Simulation summary

| crystal | functional | remark | E_sub (Mo replacing Ta, solid Mo and Ta as references) [eV] | energy of the impurity at this site relative to the same kind of site 3.7 Å deep (negative means more stable here) [eV] |
|---|---|---|---|---|
| substitutional Mo on the Ta site 0.6 Å below the N-terminated ε-TaN(101̄1) surface | RPBE on rescaled rev-vdW-DF2 geometries | the same calculation in rev-vdW-DF2 missed its lab check on pure metals | 1.01 | -0.98 |